Calculated properties

* CuIn2O4 (copper indium oxide) in Imma: r²SCAN+U incompressibility 146 GPa
* Na6NiO4 (sodium nickel oxide) in Cmc21: r²SCAN+U (remark: not an altermagnet, but too close in energy to one to be ranked) current spin polarization along the optimal direction 0.00 %, largest altermagnetic band splitting 0.00 eV, average altermagnetic spin splitting 0.000 eV
* Sr4CaSi2 (strontium calcium silicide) in C2/m: DFT-r2SCAN magnetic moment per atom 0.0 μB per atom
* Ti3As4 (titanium arsenide) in C2/m: r²SCAN+rVV10 (remark: the magnetic order is undecided) largest local moment 0.32 μ_B, μ_0M 0.00 T, Fermi-level spin polarization magnitude 0.00 %, energy gain of the FM state over the most stable alternative spin configuration -0.8 meV per magnetic atom
* Pt2In2Te5 (platinum indium telluride) in P-3m1: r²SCAN+rVV10 mass per unit volume 8.33 g cm⁻³, formation energy with respect to competing phases 44 meV atom⁻¹, cohesive energy (E_coh) 3.75 eV/atom, DOS(E_F) 0.22 per eV per atom
* Ca-Ru compound Ca3Ru in C2/m: DFT-r2SCAN largest local moment 0.08 μ_B, μ_0M 0.00 T, Fermi-level spin polarization magnitude 0.00 %, energy gain of the FM state over the most stable alternative spin configuration -24 meV per magnetic atom
* Sr2YMnO5 (strontium yttrium manganese oxide) in Pmma: r²SCAN+U calculated band-gap energy 1.2 eV
* tetragonal SiS2 in I-42d, (110) surface: DFT-r2SCAN surface energy 0.7 J m-2